Formula	Space group	Case	Method	Result
CaGa2Pt2	#139	-	r²SCAN, from the optical spectrum	Drude plasma frequency 6.17 eV
Cu2ZnSnSe4	Pmm2	temperature: 600, doping: 20	DFT-r2SCAN	inertial (conductivity) effective mass at 600 K with 10²⁰ electrons/cm³ 0.36 mₑ; n-type Fermi surface complexity factor N_v*K* at 10²⁰ cm⁻³ and 600 K 2.0; maximum n-type power factor along the best axis at 600 K (τ = 10 fs) 33.9 μW/(cm K²); p-type conductivity mass at 600 K and a doping level of 10²⁰ cm⁻³ 0.85 mₑ; p-type Fermi surface complexity factor N_v*K* at 10²⁰ cm⁻³ and 600 K 2.8; maximum p-type power factor along the best axis at 600 K (τ = 10 fs) 35.2 μW/(cm K²)
Al3B6Co8	#65	-	a learned potential, Reuss's bound at 300 K, on a structure that the potential relaxed and DFT didn't	K_R (300 K, MLIP) 210.5 GPa
Cl3NbO	#40	-	DFT-r2SCAN	total magnetic moment per atom 0.00 μB/atom